Simulation summary

Formula	Symmetry	Case	Functional	Remark	Result
otherwise hydrogen-terminated Si(110) surface	-	band of the Si-H stretch of SiH bonded to Ge and two Si (one mode per cell) at the reacting site after the step Si2H6(g) → Si2H5* + H* (at two bonded surface atoms (bare Ge and bare Ge)), supercell cross-section 1.3 nm²	r2SCAN+rVV10	the product may have lower forms	harmonic wavenumber 2150 cm-1; anharmonic wavenumber (Morse estimate) 2070 cm-1; harmonic wavenumber with D in place of H 1546 cm-1
β-Si3N4(0001) covered with NH2 (6.0 nm⁻²) and NH (6.0 nm⁻²)	-	band of the symmetric N-H stretch of weakly hydrogen-bonded NH2 bonded to Si (4 modes per cell) at the reacting site before the step N-H* + Hf(MeCp)2Me(OMe) → N-Hf(MeCp)2(OMe)* + CH4, supercell cross-section 1.5 nm²	rev-vdW-DF2	such values missed their lab check in r2SCAN+rVV10	harmonic wavenumber (intensity-weighted mean) 3391 cm-1
Q³ α-cristobalite SiO2(101) surface (4.9 SiOH nm⁻²)	-	band of the Si-O stretch of OH bonded to Si (mixed with the motion of the slab's own bonds; the lower in wavenumber of 2 such; one mode per cell) at the reacting site before the step O-Hf(C5H5)(NMe2)2* → O-HfH(C5H5)(NMe2)* + MeN=CH2 (earlier: HfCp(NMe2)3 binds at O-H and loses NMe2 as HNMe2), supercell cross-section 1.6 nm²	PBEsol	such values missed their lab check in r2SCAN+rVV10	harmonic wavenumber 894 cm-1
hydroxylated monoclinic ZrO2(-111), with 4.5 bridging OH per nm²	-	band of the bend of OH bonded to two Zr (the higher in wavenumber of 2 such; 2 modes per cell) at the reacting site after the step O-H* + HfCl4 → O-HfCl3* + HCl, 1.3 nm² cell	r2SCAN+rVV10	such values missed their lab check in r2SCAN+rVV10; the product may have lower forms	harmonic wavenumber (intensity-weighted mean) 828 cm-1; harmonic wavenumber with D in place of H 611 cm-1
gallium nitride (GaN)	-	manganese–hydrogen defect pair (Mn_Ga–H_i), charge 0, C3v symmetry, local vibrational mode: the 3rd highest of 3, mostly of atoms other than the defect's H, in a phonon gap	PBEsol at r2SCAN's lattice	its lab check passed, but had no case like this	harmonic wavenumber 480 cm-1
H-covered Ge(001)-2×1	-	band of the bend of H bonded to two Ge (mixed with the bend of GeH bonded to two Ge; the lower in wavenumber of 2 such; one mode per cell) at the reacting site after the step H* + H* → H2(g) (with both atoms from the first of two neighbouring top atoms that aren't dimerised (GeH-H and GeH-H); each site atom also has an outer H), 2.6 nm² cell	PBEsol	the product may have lower forms	harmonic wavenumber 480 cm-1
monoclinic gallium oxide	-	aluminum–hydrogen defect pair (Al_Ga–H_i), charge +1, at a 6-fold site of Ga, Cs symmetry, local vibrational mode: the highest of 2, mainly a stretch of O-H	PBEsol at r2SCAN's lattice	-	harmonic wavenumber 3421 cm-1
hydroxylated monoclinic HfO2(-111), with 2.3 terminal OH and 2.3 bridging OH per nm²	-	band of the C-O stretch of CO bonded to Mo (the lower in wavenumber of 2 such; 2 modes per cell) at the reacting site after the step Mo(CO)6 → Mo(CO)5* + CO, 1.3 nm² cell	r2SCAN+rVV10	such values missed their lab check in r2SCAN+rVV10; the product may have lower forms	harmonic wavenumber (intensity-weighted mean) 2047 cm-1; harmonic wavenumber with D in place of H 2047 cm-1
fluorite calcium fluoride	-	oxygen–hydrogen defect pair (O_F–H_i), charge 0, C3v symmetry, local vibrational mode: the highest of 2, mainly a stretch of O-H	HSE06 at r2SCAN's lattice	-	harmonic wavenumber 3827 cm-1
HZO (HfZrO4)	Pc, no. 7	carbon–nitrogen defect pair (CO–NO), polar orthorhombic phase, Hf and Zr in alternate (001) planes, charge +1, at a 4-fold site of O, C1 symmetry, local vibrational mode: the only one, mainly a stretch of N-C	PBEsol at r2SCAN's lattice	its lab check passed, but had no case like this	harmonic wavenumber 1372 cm-1
gaseous PtCl2	-	name: platinum dichloride	ωB97X-D3(BJ)	-	harmonic wavenumber (mode 1 of 4 in ascending order) 75 cm-1; harmonic wavenumber (mode 2 of 4 in ascending order) 75 cm-1; harmonic wavenumber (mode 3 of 4 in ascending order) 412 cm-1; harmonic wavenumber (mode 4 of 4 in ascending order) 437 cm-1
gallium arsenide (GaAs)	-	silicon–silicon defect pair (SiAs–SiGa), charge 0, C3v symmetry, local vibrational mode: the 2nd highest of 4, 2-fold degenerate	RPBE at r2SCAN's lattice	-	harmonic wavenumber (64-site cell, one k-point) 392 cm-1